DFT results

r2SCAN on r2SCAN+rVV10 geometries run on chlorinated monoclinic HfO₂(-111) bearing Cl at 2.3 terminal and 6.9 bridging sites per nm², intact adsorbed MeOH, 0.76 nm⁻² coverage finished: adsorption-induced vacuum level shift ΔE_vac (relative to the surface without adsorbate) = -0.52 eV